Simulation summary

triclinic C5H5NIBr (space group P-1, no. 2) was studied in r²SCAN+rVV10, where its average QTAIM charge of C equals 0.20 e, its average QTAIM charge of H equals 0.21 e, its average QTAIM charge of N equals -1.37 e, its average QTAIM charge of I equals -0.70 e and its average QTAIM charge of Br equals -0.01 e.
Within r2SCAN, Ag5OF5 (space group C2/m) is found to have an average QTAIM charge of Ag of 0.91 e, an average QTAIM charge of O of -0.90 e and an average QTAIM charge of F of -0.73 e.
orthorhombic MnFe6Al5 (space group Cmmm, no. 65) was studied in r2SCAN, where its average QTAIM charge of Mn equals 0.25 e, its average QTAIM charge of Fe equals -1.21 e and its average QTAIM charge of Al equals 1.40 e.
Within r2SCAN, orthorhombic Pd5Pt (space group Cmmm, no. 65) is found to have an average QTAIM charge of Pd of 0.04 e and an average QTAIM charge of Pt of -0.21 e.
rhombohedral La7Br12Cl (space group R-3, no. 148) was studied in r²SCAN+rVV10, where its average QTAIM charge of La equals 1.49 e, its average QTAIM charge of Br equals -0.74 e and its average QTAIM charge of Cl equals -1.54 e.
Within r2SCAN, hedyphane (Ca2Pb3(AsO4)3Cl) is found to have an average QTAIM charge of Ca of 1.67 e, an average QTAIM charge of Pb of 1.48 e, an average QTAIM charge of As of 2.78 e, an average QTAIM charge of O of -1.28 e and an average QTAIM charge of Cl of -0.74 e.
C2H6Cd (space group P21/c) was studied in r²SCAN+rVV10, where its average QTAIM charge of Cd equals 0.78 e, its average QTAIM charge of C equals -0.38 e and its average QTAIM charge of H equals 0.00 e.
Within r²SCAN+U, hexagonal Cs3Fe2F9 (space group P63/mmc, no. 194) is found to have an average QTAIM charge of Cs of 0.94 e, an average QTAIM charge of Fe of 2.09 e and an average QTAIM charge of F of -0.78 e.
Within r2SCAN, hexagonal Cu2HfGa (space group P63/mmc, no. 194) is found to have an average QTAIM charge of Cu of -0.72 e, an average QTAIM charge of Hf of 1.63 e and an average QTAIM charge of Ga of -0.19 e.
tetragonal V4Fe3Ru (space group P4/mmm, no. 123) was studied in r2SCAN, where its average QTAIM charge of V equals 0.88 e, its average QTAIM charge of Fe equals -0.67 e and its average QTAIM charge of Ru equals -1.50 e.
cubic Rb2LaNpO6 (space group Fm-3m, no. 225) was studied in r2SCAN, where its average QTAIM charge of Rb equals 0.85 e, its average QTAIM charge of La equals 2.18 e, its average QTAIM charge of Np equals 2.92 e and its average QTAIM charge of O equals -1.13 e.
tetragonal Sc4Ir5Ga (space group P4/mmm, no. 123) was studied in r2SCAN, where its average QTAIM charge of Sc equals 1.63 e, its average QTAIM charge of Ir equals -1.46 e and its average QTAIM charge of Ga equals 0.75 e.